Formula & Space group & System & Method & Remark & Result \\
\hline
Al$_{8}$CoRh$_{7}$ & Cmmm & middle dopant–dopant configuration & HSE06 & - & density of states within about 0.4 eV of the Fermi energy 0.202 states/eV per atom \\
BaNiSe2O8 & R-3 & neutral O vacancy defect (3-fold site), 36-atom simulation cell, with respect to the elemental phases & r²SCAN & - & E$_{form}$ 1.10 eV \\
BIr$_{6}$Ti$_{2}$ & P4/mmm & - & r²SCAN & - & unit-cell parameter a 3.996 Å; lattice parameter c 7.787 Å \\
BiInSb2Se6 & Cm & - & r²SCAN+D4 & - & theoretical smallest direct gap 0.943 eV \\
Ba2WO5 & Pnma & Mn substituting for W, 1 in 4 & r²SCAN & - & total magnetization of the cell 1 μB; max. atomic spin moment m$_{s}$ 1.115 μB \\
CLu$_{3}$S$_{3}$Sc & Amm2 & - & PET-OMAD-S (machine-learned potential) & - & bulk elastic modulus 101 GPa \\
Hf$_{2}$Si$_{2}$W & P4/mbm & - & PET-OMat-S (machine-learned potential) & - & cell volume per atom 16.7 Å3/atom \\
GeMn$_{4}$Rh$_{4}$Ru$_{4}$Si$_{3}$ & P$\bar{4}$3m & - & r²SCAN & doubtful: it includes the strain energy of another functional's geometry & enthalpy of formation -0.60 eV/atom \\
Co3Si & I4/mcm & (101) surface, 8.0 Å film & HSE06 & - & magnetic moment per atom 1.25 Bohr magnetons per atom \\
Mg$_{2}$Se$_{4}$TeZn$_{3}$ & R3m & - & HSE06 & - & unit-cell parameter a 4.156 Å; lattice parameter c 51.50 Å; density 4.450 g cm⁻³; mean NN distance 2.515 Å; closest atom–atom distance 2.465 Å \\
BaCa$_{8}$Sr$_{4}$ & C2/m & (110) slab, film thickness 15.5 Å & HISS & - & theoretical VBM–CBM gap 0.00 eV \\
FrGaSSe & P$\bar{1}$ & (110) slab, film thickness 10.6 Å & PBEsol & - & VBM depth below vacuum 5.02 eV \\
H$_{6}$IrNaRa & F$\bar{4}$3m & (110) slab, film thickness 8.4 Å & r²SCAN+rVV10+SOC & doubtful: the cells may differ in a second way, such as a distortion that only some of them made, so their differences needn't come from the stated change & EA 1.46 eV \\
CoGeO3 & C2/c & - & r²SCAN & doubtful: the cell isn't fully relaxed & magnetic moment per atom 0.60 Bohr magnetons per atom \\
Ca$_{2}$GeNi$_{2}$ & - & (100) thin film, ~9 Å thick, indexed on the ordered crystal's axes & r²SCAN & - & E$_{vac}$ − E$_{F}$ 2.90 eV \\
N$_{3}$Sr$_{2}$V & C2/c & - & DD-RSH-CAM & - & theoretical widest band gap in the vicinity of the Fermi level 3.120 eV; theoretical energy separation between the highest filled and lowest empty states 3.120 eV \\
Ir$_{2}$MgTa & P4/mmm & neutral magnesium on the iridium site (Mg$_{\mathrm{Ir}}$), 32-site supercell & v2-sregTM & - & density of states within about 0.4 eV of the Fermi energy 0.574 states/eV per atom \\
Co$_{5}$Te$_{6}$ & R$\bar{3}$ & (10$\bar{1}$1) slab, film thickness 10.8 Å & HSE06 & - & E$_{vac}$ − E$_{F}$ 4.78 eV \\
Ba$_{3}$Fe$_{2}$NbO$_{9}$ & P$\bar{3}$m1 & manganese incorporated on the iron sublattice (Mn$_{\mathrm{Fe}}$), on 1 of 4 sublattice sites & PBEsol & - & density of states within about 0.4 eV of the Fermi energy 0.146 states/eV per atom; electron spin polarization in an energy window around E$_{F}$ -52.81 %; total magnetization of the cell 15 μB; max. atomic spin moment m$_{s}$ 3.676 μB \\
HfGeO4 & C2/c & Na substituting for Ge, 1 in 4 & MVS & - & total magnetization of the cell 2.991 μB; max. atomic spin moment m$_{s}$ 0.524 μB \\
AgAu$_{2}$Mg$_{2}$ & P4/mbm & (100) slab, film thickness 11.2 Å & PBEsol+D3(BJ) & - & E$_{vac}$ − E$_{F}$ 4.03 eV \\
Ge$_{2}$MoSi$_{6}$W$_{3}$ & C2/m & - & PBEsol & - & density of states within about 0.4 eV of the Fermi energy 0.157 states/eV per atom \\
Al$_{9}$Cu$_{4}$Ni$_{2}$ & P$\bar{3}$m1 & neutral nickel interstitial (Ni$_{\mathrm{i}}$), 45 atoms per supercell, pure elements as reference & PBEsol & - & E$_{form}$ -1.04 eV \\
Sc3Cu4Ge4 & C2/m & Mn substituting for Sc (6-fold site), 1 in 9 & PBEsol & - & density of states within about 0.4 eV of the Fermi energy 0.288 states/eV per atom; electron spin polarization in an energy window around E$_{F}$ 4.16 %; total magnetization of the cell 3.542 μB; max. atomic spin moment m$_{s}$ 3.674 μB \\
CN$_{3}$Nb$_{2}$Ti$_{2}$ & C2/m & (010) slab, film thickness 7.6 Å & r²SCAN+SOC & - & E$_{vac}$ − E$_{F}$ 3.24 eV \\
BeS$_{2}$Se$_{2}$Zn$_{3}$ & Cmm2 & neutral vacancy on the selenium sublattice (V$_{\mathrm{Se}}$), 32 atoms per supercell, pure elements as reference & r²SCAN+D3(BJ)-ATM & - & E$_{form}$ 3.56 eV \\
F$_{8}$Ge$_{2}$Zr & C2/m & 2D sheet, thickness 1 layer & HISS & - & EA 1.56 eV \\
VMo2TaS8 & Pmm2 & Cr substituting for Mo (site 2 of 2), 1 in 4 & HSE06+D3(BJ) & doubtful: the cells may be in different spin or electronic states, so their differences needn't come from the stated change & substitution energy E$_{sub}$ 0.81 eV \\
BiCa$_{2}$F & P2$_{1}$/c & (001) slab, film thickness 10.3 Å & HSE06 & - & mean NN distance 2.532 Å; geometric slab thickness excluding atomic radii 8.614 Å; closest atom–atom distance 2.195 Å \\
Rh$_{2}$Y$_{2}$Zn & C2/c & (100) slab, film thickness 19.1 Å & PBEsol & - & E$_{vac}$ − E$_{F}$ 3.39 eV \\
MgTiNi4 & F-43m & Au substituting for Ni, 1 in 16 & r²SCAN & - & substitution energy E$_{sub}$ 0.44 eV \\
O$_{6}$RhScSr$_{3}$ & R$\bar{3}$c & indium incorporated on the strontium sublattice (In$_{\mathrm{Sr}}$), on 1 of 12 sublattice sites & HSE06 & doubtful: it includes the strain energy of another functional's geometry & substitution energy E$_{sub}$ 5.18 eV \\